compound & space group & functional & result \\
\hline
CoCa2Ge2 & C2/m & r²SCAN & calculated E_g 0.00 eV \\
H2SO4 & C2/c & PBE & net magnetic moment μ 0.00 μB per atom \\